Relaxed structures from a DFT study of the reaction Ru(dmbd)(CO)3 → Ru(dmbd)(CO)2* + CO (neutral ligand's displacement; dmbd = 2,3-dimethylbutadiene) on hydroxylated monoclinic HfO2(-111), with 2.3 terminal OH and 2.3 bridging OH per nm²

They can include metastable forms and reference structures, such as a clean host or a free molecule. Learned potentials proposed many of the starting structures, and made any amorphous part.

A slab (C8H22Hf36O80Ru), relaxed in r2SCAN+rVV10 with the first 45 atoms held:
147
Lattice="11.8704 0 0 -4.9449 11.0328 0 0 0 30" pbc="T T F"
H 5.751 0.775 6.004
H 0.148 4.439 6
H 6.411 8.122 6.001
O 6.536 0.742 6.556
O 0.933 4.409 6.553
O 7.196 8.091 6.554
H 7.313 2.317 6.789
H 1.708 5.995 6.787
H -3.897 9.674 6.787
O 7.827 3.063 7.194
O 2.221 6.74 7.193
O -3.384 10.418 7.194
O 10.59 0.437 7.717
O 4.985 4.115 7.717
O -0.62 7.793 7.717
O 4.18 0.523 7.891
O -1.425 4.201 7.891
O 4.84 7.878 7.891
O 1.743 1.992 8.309
Hf 9.5 2.307 8.263
O 8.008 5.67 8.308
Hf 3.895 5.984 8.263
O 2.403 9.348 8.307
Hf -1.71 9.662 8.263
Hf 6.26 0.164 8.485
O 8.253 0.694 8.528
Hf 3.756 2.563 8.468
Hf 0.655 3.841 8.484
O 2.648 4.372 8.528
Hf -1.849 6.241 8.467
Hf 6.92 7.519 8.484
O -2.957 8.05 8.527
Hf 4.416 9.918 8.467
Hf 0.508 0.409 8.787
Hf 6.774 4.087 8.787
Hf 1.168 7.764 8.787
O 5.817 2.115 9.188
O 0.213 5.793 9.187
O 6.478 9.47 9.187
O -0.555 2.245 9.378
O 5.71 5.923 9.378
O 0.105 9.6 9.378
O 8.502 3.201 9.729
O 2.897 6.879 9.728
O -2.708 10.556 9.728
O 3.703 2.769 10.434
O -1.908 6.445 10.431
O 4.362 10.132 10.442
O 6.62 0.148 10.798
O 1.01 3.822 10.78
O 7.271 7.516 10.79
O 0.207 0.297 10.945
O 6.47 3.976 10.94
O 0.863 7.656 10.938
Hf 5.497 1.977 11.298
Hf -0.112 5.651 11.29
Hf 6.137 9.342 11.312
Hf -0.266 2.277 11.546
Hf 5.996 5.96 11.543
Hf 0.393 9.636 11.546
O 4.223 0.416 11.605
O -1.382 4.091 11.607
O 4.879 7.768 11.607
O 9.631 1.679 11.694
O 4.024 5.357 11.681
O -1.592 9.039 11.679
Hf 8.512 3.496 11.751
Hf 2.903 7.169 11.753
Hf -2.696 10.856 11.75
Hf 8.376 0.109 12.015
Hf 2.757 3.795 11.984
Hf -2.852 7.472 11.978
O 8.03 5.479 12.344
O 1.776 1.797 12.354
O 2.426 9.145 12.36
O 7.243 1.949 12.514
O 1.626 5.622 12.494
O -3.981 9.307 12.533
O 4.552 3.003 12.848
O -1.059 6.682 12.836
O 5.205 10.325 12.893
O -0.26 2.564 13.568
O 5.999 6.254 13.575
O 0.373 9.906 13.573
O 8.798 3.56 13.911
O 3.192 7.175 13.906
O -2.399 10.884 13.915
O 2.433 3.667 14.084
O -3.183 7.341 14.08
O 3.079 11.008 14.112
Hf 1.47 1.689 14.513
Hf 7.737 5.367 14.503
Hf 2.121 9.029 14.505
O -0.008 5.079 14.73
O 5.597 1.401 14.754
Hf 7.593 1.942 14.799
Hf 4.494 3.214 14.812
Hf 1.986 5.602 14.808
Hf -1.104 6.886 14.794
Hf -3.622 9.3 14.757
O 6.275 8.764 14.886
Hf 5.127 10.577 14.905
O 0.252 0.1 14.986
Hf -1.26 3.48 15.024
O 6.505 3.783 14.995
Hf 4.994 7.141 15.045
O 0.899 7.449 15.003
Hf -0.593 10.836 15.046
O 9.661 1.612 15.336
O 4.065 5.252 15.42
O -1.54 8.922 15.389
O 3.891 8.961 15.542
O 3.262 1.668 15.562
O -2.342 5.358 15.579
O 0.406 2.713 16.095
O 6.678 6.365 16.112
O 1.077 10.07 16.099
H 0.923 3.449 16.517
H 7.226 7.081 16.508
H 1.601 10.817 16.495
O 7.345 1.326 16.72
O 1.693 5.015 16.731
O -3.68 8.591 16.762
H -2.738 8.468 16.942
H 8.143 1.234 17.248
H 2.467 4.961 17.297
O 5.229 10.71 17.271
C 6.151 10.313 17.892
H 8.868 6.31 18.366
C 1.703 0.275 18.527
O 2.229 1.295 18.639
Ru -4.185 9.681 18.648
H 7.159 6.113 18.749
H -1.713 8.149 19.109
C 8.125 6.403 19.16
H 5.477 6.977 19.584
C -2.544 8.579 19.661
C 8.139 7.779 19.753
H 8.392 5.676 19.934
C 6.972 8.39 20.281
C 5.65 7.69 20.389
H 4.837 8.416 20.385
H -2.237 9.203 20.492
C 7.128 9.777 20.689
H 6.214 10.297 20.956
H 5.593 7.14 21.334
H -3.903 10.051 21.32

A slab (C8H22Hf36O80Ru), relaxed in r2SCAN+rVV10 with the first 45 atoms held:
147
Lattice="11.8704 0 0 -4.9449 11.0328 0 0 0 30" pbc="T T F"
H 5.751 0.775 6.004
H 0.148 4.439 6
H 6.411 8.122 6.001
O 6.536 0.742 6.556
O 0.933 4.409 6.553
O 7.196 8.091 6.554
H 7.313 2.317 6.789
H 1.708 5.995 6.787
H -3.897 9.674 6.787
O 7.827 3.063 7.194
O 2.221 6.74 7.193
O -3.384 10.418 7.194
O 10.59 0.437 7.717
O 4.985 4.115 7.717
O -0.62 7.793 7.717
O 4.18 0.523 7.891
O -1.425 4.201 7.891
O 4.84 7.878 7.891
O 1.743 1.992 8.309
Hf 9.5 2.307 8.263
O 8.008 5.67 8.308
Hf 3.895 5.984 8.263
O 2.403 9.348 8.307
Hf -1.71 9.662 8.263
Hf 6.26 0.164 8.485
O 8.253 0.694 8.528
Hf 3.756 2.563 8.468
Hf 0.655 3.841 8.484
O 2.648 4.372 8.528
Hf -1.849 6.241 8.467
Hf 6.92 7.519 8.484
O -2.957 8.05 8.527
Hf 4.416 9.918 8.467
Hf 0.508 0.409 8.787
Hf 6.774 4.087 8.787
Hf 1.168 7.764 8.787
O 5.817 2.116 9.188
O 0.213 5.793 9.187
O 6.478 9.47 9.187
O -0.556 2.245 9.378
O 5.71 5.923 9.378
O 0.104 9.6 9.378
O 8.502 3.201 9.728
O 2.897 6.879 9.728
O -2.708 10.556 9.728
O 3.699 2.769 10.432
O -1.905 6.449 10.434
O 4.361 10.12 10.436
O 6.615 0.144 10.788
O 1.009 3.827 10.784
O 7.273 7.51 10.795
O 0.204 0.295 10.94
O 6.47 3.982 10.942
O 0.864 7.654 10.938
Hf 5.493 1.978 11.294
Hf -0.113 5.655 11.293
Hf 6.149 9.333 11.299
Hf -0.268 2.277 11.542
Hf 0.391 9.631 11.544
O 4.224 0.412 11.608
O -1.38 4.09 11.607
Hf 5.995 5.962 11.574
O 4.883 7.767 11.613
O 9.629 1.677 11.679
Hf 8.511 3.494 11.747
O 4.024 5.359 11.687
O -1.59 9.036 11.676
Hf -2.697 10.849 11.747
Hf 2.91 7.171 11.756
Hf 8.364 0.117 11.988
Hf 2.756 3.797 11.98
Hf -2.85 7.473 11.989
O 1.773 1.791 12.344
O 8.04 5.476 12.347
O 2.426 9.144 12.357
O 7.237 1.954 12.494
O 1.633 5.631 12.501
O -3.98 9.308 12.527
O 4.545 2.997 12.84
O -1.056 6.68 12.845
O 5.209 10.335 12.864
O -0.272 2.549 13.568
O 5.994 6.244 13.61
O 0.367 9.888 13.575
O 8.816 3.52 13.91
O 3.213 7.195 13.942
O -2.396 10.877 13.915
O 2.418 3.652 14.072
O -3.173 7.346 14.095
O 3.078 11.03 14.07
Hf 1.479 1.69 14.489
Hf 7.746 5.348 14.487
Hf 2.125 9.036 14.501
O 5.598 1.382 14.744
O -0.002 5.067 14.738
Hf 7.593 1.925 14.799
Hf 4.496 3.208 14.802
Hf 1.995 5.598 14.802
Hf -1.102 6.882 14.807
Hf -3.617 9.301 14.787
Hf 5.152 10.575 14.83
O 6.282 8.747 14.876
O 0.248 0.11 14.952
Hf -1.255 3.471 15.032
O 6.511 3.759 14.966
O 0.904 7.446 14.998
Hf -0.594 10.826 15.041
Hf 4.984 7.146 15.13
O 9.669 1.574 15.402
O 4.065 5.209 15.371
O -1.558 8.915 15.426
O 3.903 9.059 15.512
O 3.261 1.659 15.573
O -2.332 5.336 15.566
O 0.426 2.709 16.093
O 6.747 6.299 16.082
O 1.076 10.065 16.1
H 0.944 3.454 16.498
H 1.598 10.81 16.499
O 7.317 1.332 16.728
O 1.713 5.015 16.729
H 7.219 6.902 16.673
O -3.755 9.036 16.867
H -2.856 8.906 17.188
H 11.152 0.535 17.263
H 8.112 1.296 17.267
H 2.497 5.026 17.286
O 4.478 7.272 17.475
H 1.556 0.843 17.579
C 5.34 7.967 17.892
C 11 0.014 18.204
H 10.002 0.12 18.618
Ru 6.706 8.958 18.59
C 1.516 0.766 18.664
H 2.424 0.28 19.022
H 1.513 1.791 19.048
C 0.265 0.061 19.091
C 7.568 7.488 19.385
O 8.063 6.603 19.932
H 4.933 10.075 20.305
C 7.112 10.343 20.286
C 5.888 9.579 20.45
H -2.667 10.395 20.875
H 5.877 8.877 21.278
C -3.661 10.274 21.304
H -3.693 9.324 21.837
H 1.147 0.035 22.046

A slab (C8H22Hf36O80Ru), relaxed in r2SCAN+rVV10 with the first 45 atoms held:
147
Lattice="11.8704 0 0 -4.9449 11.0328 0 0 0 30" pbc="T T F"
H 5.751 0.775 6.004
H 0.148 4.439 6
H 6.411 8.122 6.001
O 6.536 0.742 6.556
O 0.933 4.409 6.553
O 7.196 8.091 6.554
H 7.313 2.317 6.789
H 1.708 5.995 6.787
H -3.897 9.674 6.787
O 7.827 3.063 7.194
O 2.221 6.74 7.193
O -3.384 10.418 7.194
O 10.59 0.437 7.717
O 4.985 4.115 7.717
O -0.62 7.793 7.717
O 4.18 0.523 7.891
O -1.425 4.201 7.891
O 4.84 7.878 7.891
O 1.743 1.992 8.309
Hf 9.5 2.307 8.263
O 8.008 5.67 8.308
Hf 3.895 5.984 8.263
O 2.403 9.348 8.307
Hf -1.71 9.662 8.263
Hf 6.26 0.164 8.485
O 8.253 0.694 8.528
Hf 3.756 2.563 8.468
Hf 0.655 3.841 8.484
O 2.648 4.372 8.528
Hf -1.849 6.241 8.467
Hf 6.92 7.519 8.484
O -2.957 8.05 8.527
Hf 4.416 9.918 8.467
Hf 0.508 0.409 8.787
Hf 6.774 4.087 8.787
Hf 1.168 7.764 8.787
O 5.817 2.115 9.188
O 0.213 5.793 9.187
O 6.478 9.47 9.187
O -0.555 2.245 9.378
O 5.71 5.923 9.378
O 0.105 9.6 9.378
O 8.502 3.201 9.729
O 2.897 6.879 9.728
O -2.708 10.556 9.728
O 3.698 2.767 10.432
O -1.905 6.447 10.435
O 4.361 10.119 10.436
O 6.613 0.143 10.787
O 1.009 3.826 10.787
O 7.274 7.51 10.793
O 0.206 0.294 10.94
O 6.469 3.982 10.941
O 0.865 7.655 10.937
Hf 5.491 1.978 11.294
Hf -0.113 5.655 11.294
Hf 6.151 9.331 11.296
Hf -0.267 2.275 11.544
Hf 0.39 9.63 11.543
O 4.222 0.412 11.614
O -1.378 4.09 11.617
Hf 5.995 5.961 11.573
O 4.884 7.768 11.613
O 9.629 1.676 11.673
Hf 8.511 3.493 11.746
O 4.023 5.359 11.687
O -1.592 9.036 11.675
Hf 2.911 7.173 11.755
Hf -2.7 10.847 11.752
Hf 8.362 0.12 11.983
Hf 2.756 3.796 11.982
Hf -2.851 7.475 11.99
O 8.041 5.474 12.345
O 1.773 1.789 12.351
O 2.428 9.146 12.357
O 7.237 1.954 12.489
O 1.636 5.633 12.501
O -3.984 9.305 12.532
O 4.544 2.999 12.839
O -1.055 6.686 12.843
O 5.216 10.343 12.859
O -0.281 2.522 13.573
O 5.995 6.244 13.607
O 0.368 9.886 13.574
O 8.814 3.512 13.909
O 3.216 7.202 13.945
O -2.409 10.871 13.924
O 8.025 0.003 14.064
O 2.415 3.649 14.073
O -3.171 7.345 14.093
Hf 1.476 1.683 14.501
Hf 7.745 5.345 14.484
Hf 2.126 9.039 14.502
O 5.596 1.381 14.734
O -0.002 5.067 14.721
Hf 7.589 1.925 14.803
Hf 4.494 3.207 14.801
Hf 1.996 5.6 14.797
Hf -1.1 6.881 14.805
Hf -3.619 9.286 14.812
Hf 5.152 10.583 14.817
O 6.275 8.749 14.888
O 0.25 0.101 15.012
Hf -1.256 3.473 15.028
O 6.509 3.757 14.962
O 0.906 7.447 14.996
Hf -0.596 10.825 15.037
Hf 4.986 7.145 15.131
O 9.669 1.572 15.421
O 4.062 5.209 15.37
O -1.551 8.916 15.426
O 3.904 9.076 15.517
O 3.263 1.658 15.573
O -2.329 5.333 15.56
O 0.428 2.735 16.083
O 6.754 6.294 16.068
O 1.075 10.068 16.098
H 0.945 3.484 16.486
H 1.593 10.816 16.499
O 7.299 1.339 16.729
O 1.704 5.022 16.724
H 7.246 6.883 16.661
O -3.744 8.867 16.868
H -2.836 8.776 17.178
H 8.082 1.31 17.286
H 2.482 5.024 17.289
O 4.547 7.292 17.444
H 0.477 0.881 17.537
H 2.121 0.465 18.035
C 5.425 7.901 17.955
H 10.323 0.855 18.051
C 1.125 0.725 18.396
Ru 6.886 8.652 18.747
H 1.212 1.687 18.911
H 4.153 10.925 18.909
C 10.042 0.43 19.018
C -4.332 10.723 19.344
C 7.517 7.008 19.412
H -2.403 9.815 19.577
C 6.148 10.55 19.579
H 9.865 1.267 19.702
C -3.435 9.765 19.907
O 7.828 6.043 19.956
C 5.809 9.405 20.409
H 4.752 9.173 20.488
H -3.558 9.42 20.926
H 6.341 9.255 21.344
